DFT results

PBEsol on HSE06 geometries run on wurtzite AlN (P63mc), Be on Al's site next to Ge on Al's site, charge -1, spin 1/2, about Cs symmetry, nucleus: Al with 4 N at 1.89 to 1.91 Å, 2.94 Å from the atom with the most spin, mean of 2 alike, the higher in isotropic coupling's size of 2 such (remark: this charge is never the stable one) finished: ²⁷Al nuclear quadrupole coupling constant (NQCC) = -1.92 MHz, local spin population from Voronoi analysis = 0.027 electrons
DD-PBE0 on HSE06 geometries run on alpha-aluminum(III) oxide (R-3c, rhombohedral), Ca dopant on an Al site paired with a C dopant on an O site (Ca_Al–C_O), charge 0, spin 1/2, about C1 symmetry, nucleus: Al with 5 O at 1.77 to 2.20 Å and 1 C at 1.94 Å, 1.94 Å from the atom with the most spin (remark: this charge is never the stable one) finished: ²⁷Al nuclear quadrupole coupling constant (NQCC) = -8.75 MHz, local spin population from Voronoi analysis = 0.044 electrons